First-principles data

With r2SCAN meta-GGA, we obtain for EuMnOsP2 in I-4m2 an average Bader volume per Eu atom of 19.1 Å³, an average Bader volume per Mn atom of 10.6 Å³, an average Bader volume per Os atom of 18.9 Å³ and an average Bader volume per P atom of 19.2 Å³.

With r2SCAN meta-GGA, we obtain for LaBS3 in P2_1/m an average Bader volume per La atom of 21.3 Å³, an average Bader volume per B atom of 4.3 Å³ and an average Bader volume per S atom of 28.1 Å³.

Calculations on Ca3YMn3O3(BO3)4 in Pm with r²SCAN+U yield an average Bader volume per Ca atom of 11.9 Å³, an average Bader volume per Y atom of 12.6 Å³, an average Bader volume per Mn atom of 7.8 Å³, an average Bader volume per B atom of 1.6 Å³ and an average Bader volume per O atom of 13.9 Å³.

With r2SCAN meta-GGA, we obtain for Ba2Au in Pbca an average Bader volume per Ba atom of 39.9 Å³ and an average Bader volume per Au atom of 53.1 Å³.

With r²SCAN+rVV10, we obtain for CsAlThSe4 in P2_1/m an average Bader volume per Cs atom of 38.9 Å³, an average Bader volume per Al atom of 5.7 Å³, an average Bader volume per Th atom of 22.2 Å³ and an average Bader volume per Se atom of 37.4 Å³.

With r2SCAN meta-GGA, we obtain for Y3ZnN in Pm-3m an average Bader volume per Y atom of 17.9 Å³, an average Bader volume per Zn atom of 38.9 Å³ and an average Bader volume per N atom of 15.6 Å³.

Calculations on pyrochroite Mn(OH)2 in P-3m1 with r²SCAN+U+rVV10 yield an average Bader volume per Mn atom of 10.2 Å³, an average Bader volume per O atom of 14.6 Å³ and an average Bader volume per H atom of 2.1 Å³.

Calculations on Ti6PtAu in Pm-3 with r2SCAN meta-GGA yield an average Bader volume per Ti atom of 12.3 Å³, an average Bader volume per Pt atom of 28.0 Å³ and an average Bader volume per Au atom of 27.4 Å³.

Calculations on Sr2MgZn2 in P4/mbm with r2SCAN meta-GGA yield an average Bader volume per Sr atom of 22.5 Å³, an average Bader volume per Mg atom of 29.7 Å³ and an average Bader volume per Zn atom of 36.9 Å³.

Calculations on Ta4Nb2Si3C3 in C2/c with r2SCAN meta-GGA yield an average Bader volume per Ta atom of 12.8 Å³, an average Bader volume per Nb atom of 12.7 Å³, an average Bader volume per Si atom of 18.1 Å³ and an average Bader volume per C atom of 11.4 Å³.

With r²SCAN+rVV10, we obtain for ordered CdSnSb1.5P0.5 in C2 an average Bader volume per Cd atom of 25.1 Å³, an average Bader volume per Sn atom of 28.5 Å³, an average Bader volume per Sb atom of 39.2 Å³ and an average Bader volume per P atom of 29.7 Å³.

Calculations on CoGaBrCl4 in P-1 with r²SCAN+U+rVV10 yield an average Bader volume per Co atom of 13.0 Å³, an average Bader volume per Ga atom of 11.1 Å³, an average Bader volume per Br atom of 33.9 Å³ and an average Bader volume per Cl atom of 31.5 Å³.

With r²SCAN+rVV10, we obtain for Ba2Pd3AuSb4 in P-4m2 an average Bader volume per Ba atom of 25.8 Å³, an average Bader volume per Pd atom of 22.1 Å³, an average Bader volume per Au atom of 24.6 Å³ and an average Bader volume per Sb atom of 25.8 Å³.

With r2SCAN meta-GGA, we obtain for V2CrCo3 in Cmmm an average Bader volume per V atom of 9.9 Å³, an average Bader volume per Cr atom of 11.0 Å³ and an average Bader volume per Co atom of 13.6 Å³.

Calculations on PdSn3 in Cmcm with r2SCAN meta-GGA yield an average Bader volume per Pd atom of 20.4 Å³ and an average Bader volume per Sn atom of 24.3 Å³.

Calculations on MgHf2ZrN4 in Imma with r2SCAN meta-GGA yield an average Bader volume per Mg atom of 4.8 Å³, an average Bader volume per Hf atom of 10.8 Å³, an average Bader volume per Zr atom of 11.3 Å³ and an average Bader volume per N atom of 13.5 Å³.

With r2SCAN meta-GGA, we obtain for Ba2LaRhO6 in Fm-3m an average Bader volume per Ba atom of 23.9 Å³, an average Bader volume per La atom of 17.0 Å³, an average Bader volume per Rh atom of 9.9 Å³ and an average Bader volume per O atom of 13.7 Å³.

With r2SCAN meta-GGA, we obtain for SrPd2Si2 in I4/mmm an average Bader volume per Sr atom of 17.2 Å³, an average Bader volume per Pd atom of 20.3 Å³ and an average Bader volume per Si atom of 17.4 Å³.

Calculations on MgZn2Rh3O8 in R-3m with r2SCAN meta-GGA yield an average Bader volume per Mg atom of 4.4 Å³, an average Bader volume per Zn atom of 11.0 Å³, an average Bader volume per Rh atom of 11.4 Å³ and an average Bader volume per O atom of 11.4 Å³.

Calculations on Pb2O3 in Cmcm with r²SCAN+rVV10 yield an average Bader volume per Pb atom of 17.1 Å³ and an average Bader volume per O atom of 13.6 Å³.

With r2SCAN meta-GGA, we obtain for WRhPt3 in C2/c an average Bader volume per W atom of 12.7 Å³, an average Bader volume per Rh atom of 13.9 Å³ and an average Bader volume per Pt atom of 16.0 Å³.

With r2SCAN meta-GGA, we obtain for LaSc3Ga4 in Pmma an average Bader volume per La atom of 23.3 Å³, an average Bader volume per Sc atom of 12.9 Å³ and an average Bader volume per Ga atom of 25.9 Å³.

With r2SCAN meta-GGA, we obtain for BiInO4 in P2/c an average Bader volume per Bi atom of 12.8 Å³, an average Bader volume per In atom of 11.6 Å³ and an average Bader volume per O atom of 13.5 Å³.

With r2SCAN meta-GGA, we obtain for PtCuZn3 in C2/c an average Bader volume per Pt atom of 19.8 Å³, an average Bader volume per Cu atom of 12.2 Å³ and an average Bader volume per Zn atom of 11.8 Å³.

Calculations on CuVO3 in Cm with r2SCAN meta-GGA yield an average Bader volume per Cu atom of 13.2 Å³, an average Bader volume per V atom of 8.1 Å³ and an average Bader volume per O atom of 16.2 Å³.

With r2SCAN meta-GGA, we obtain for ErCo9Si2 in I4_1/amd an average Bader volume per Er atom of 14.4 Å³, an average Bader volume per Co atom of 11.9 Å³ and an average Bader volume per Si atom of 11.4 Å³.

With r2SCAN meta-GGA, we obtain for CaCu2O2 in I41/amd an average Bader volume per Ca atom of 12.1 Å³, an average Bader volume per Cu atom of 13.7 Å³ and an average Bader volume per O atom of 12.9 Å³.

With r²SCAN+rVV10, we obtain for InGeTe3 in P21/m an average Bader volume per In atom of 23.9 Å³, an average Bader volume per Ge atom of 18.6 Å³ and an average Bader volume per Te atom of 37.3 Å³.

Calculations on Ba2ZnP2 in Cmc2_1 with r²SCAN+rVV10 yield an average Bader volume per Ba atom of 28.8 Å³, an average Bader volume per Zn atom of 17.9 Å³ and an average Bader volume per P atom of 36.1 Å³.

With r2SCAN meta-GGA, we obtain for Sr2Mg3Au4Al in P-4m2 an average Bader volume per Sr atom of 20.3 Å³, an average Bader volume per Mg atom of 7.1 Å³, an average Bader volume per Au atom of 39.2 Å³ and an average Bader volume per Al atom of 12.8 Å³.

Calculations on VCrB3 in Cmcm with r2SCAN meta-GGA yield an average Bader volume per V atom of 7.9 Å³, an average Bader volume per Cr atom of 8.9 Å³ and an average Bader volume per B atom of 7.8 Å³.

With r2SCAN meta-GGA, we obtain for AgAu5Zn4 in P4/mmm an average Bader volume per Ag atom of 16.2 Å³, an average Bader volume per Au atom of 19.8 Å³ and an average Bader volume per Zn atom of 11.2 Å³.